First-principles data

At the r²SCAN level, La3Mg3PtIn2 (space group P-62m) shows a product of resistivity and electron mean free path along the least favourable axis of 25.0 ×10⁻¹⁶ Ω m². At the r²SCAN level, Zr6P2O (space group C2/m) shows an average Zr Bader charge of 0.92 e, an average P Bader charge of -2.01 e and an average O Bader charge of -1.48 e.